Simulation summary

1. gaseous TiC10H24N2O4 in the saturated vapor over solid Ti2(dmae)4(C2H4O2)2 (C2H4O2 has SMILES [O-]CC[O-]), molecular crystal, space group P-1, 1 formula unit per primitive cell: r2SCAN-D4//rev-vdW-DF2 (remark: the same calculation in rev-vdW-DF2 missed its lab check on differences between like compounds; melting and decomposition are ignored; this method overstates metal-organics' vapor pressures, on average over tenfold) mole fraction at the temperature giving a vapor pressure of 1 Torr 0.87
2. α-cristobalite SiO2(101) slab bearing 4.9 single silanols (≡Si-OH) per square nanometer of surface, band of the bend of CH bonded to two C and Hf (the 6th highest in wavenumber of 6 such; 6 modes per cell) at the reacting site after the step O-H* + HfCp2Cl2 → O-Hf(C5H5)2Cl* + HCl, 1.6 nm² cell: rev-vdW-DF2 (remark: not checked against measurements; the product may have lower forms) IR intensity per cell with the field normal to the surface 29 km/mol